InGaZnO4 (space group P2/m), point defect Fe(Ga), Ga and Zn ordered in rows, charge 0, spin 5/2, about Cs symmetry, nucleus: Zn with 4 O at 1.97 to 2.00 Å, 3.32 Å from the atom with the most spin, mean of 2 alike | PBEsol on HSE06 geometries (remark: the isotropic part lacks core polarization) | a_iso(⁶⁷Zn): 2.14 MHz | axial hyperfine parameter b(⁶⁷Zn) (where A∥ = a + 2b): 0.33 MHz
gaseous GaCl2(NC4H8), name: dichloro(pyrrolidino)gallium | binary-encounter-Bethe (BEB) theory on Hartree-Fock orbitals with an ωB97M-V threshold (remark: not checked against measurements) | Maxwellian EII rate coefficient at kT_e = 2 eV: 4.1e-16 m³/s | Maxwellian EII rate coefficient at kT_e = 3 eV: 3.4e-15 m³/s | Maxwellian EII rate coefficient at kT_e = 5 eV: 2.4e-14 m³/s | Maxwellian EII rate coefficient at kT_e = 10 eV: 1.3e-13 m³/s
reaction Ti(N(CH3)2)2Cp(NH)* → Ti(HN(CH3)2)(N(CH3)2)CpN* on N/Ti-terminated TiN(100) | harmonic transition-state theory on r²SCAN+rVV10//rev-vdW-DF2 (remark: the same calculation in rev-vdW-DF2 missed its lab check on barriers; a much lower path may exist) | log10 kf(200 °C) in s⁻¹: -8.2 | log10 kf(300 °C) in s⁻¹: -4.1 | log10 kf(400 °C) in s⁻¹: -1.1 | log10 of the reverse rate coefficient in s⁻¹ at 300 °C: 5.9
HfO2 (space group P21/c), baddeleyite phase, a < b < c, β = 100°, under hydrostatic tensile stress | DFT-PBEsol | negative pressure −P at an average linear strain of 0.8%: 4.68 GPa | negative pressure −P at an average linear strain of 1.4%: 8.09 GPa | negative pressure −P at an average linear strain of 1.7%: 9.69 GPa | negative pressure −P at an average linear strain of 2%: 11.2 GPa | negative pressure −P at an average linear strain of 2.5%: 13.3 GPa | negative pressure −P at an average linear strain of 3%: 14.4 GPa
electron-induced breakup of a free V(O)H2 molecule into structurally rearranged VH2⁺, a neutral oxygen atom and 2 outgoing electrons | r²SCAN-D4//ωB97X-D3(BJ) (remark: not checked against measurements) | thermodynamic threshold energy at 0 K: 13.58 eV
InP (F-43m) with Cd on 3.7% of the In sites (7.3×10²⁰ cm⁻³), periodic array of neutral dopants, at the undoped r2SCAN+rVV10 lattice, no spin-orbit coupling | HSE06 on r²SCAN geometries (remark: not checked against measurements) | EV − EF: 0.208 eV | depth of the Fermi level below the CBM: 1.550 eV
atomic Ta adsorbed on the Si-terminated (211) facet of Ta2Si (structure type CuAl2), without surface reconstruction | r²SCAN + transition-state theory with r²SCAN vibrations (remark: this method missed its lab check on pure metals' adatoms; its lowest form is Ta on Si's site plus Si adatom; may include the magnetism of the slab's underside; another, rearranged cut of this plane is lower; this ideal face wouldn't be stable in equilibrium) | log10 of the single-defect diffusivity in the [-111] direction in cm² s⁻¹ at 300 °C: -14.7 | lg(δD) for surface mass transport parallel to [-111], δD in cm³/s, T = 100 °C, stoichiometric crystal: -44.3 | lg(δD) for surface mass transport parallel to [-111], δD in cm³/s, T = 300 °C, stoichiometric crystal: -32.5 | lg(δD) for surface mass transport parallel to [-111], δD in cm³/s, T = 400 °C, stoichiometric crystal: -29.3
H2* + O* → OH* + H* on Mo(110) predosed to 10.7 O per nm², A = 1.12 nm² | harmonic transition-state theory on r²SCAN+rVV10//rev-vdW-DF2 (remark: the same calculation in rev-vdW-DF2 missed its lab check on clean surfaces' barriers; the layer has a lower arrangement that the search missed; the layer rearranges into a higher form than its reference, and a lower one may exist) | base-10 logarithm of the per-site forward rate constant in s⁻¹ at 200 °C and unit coverages: -1.9 | base-10 logarithm of the per-site forward rate constant in s⁻¹ at 300 °C and unit coverages: 0.6 | base-10 logarithm of the per-site forward rate constant in s⁻¹ at 400 °C and unit coverages: 2.4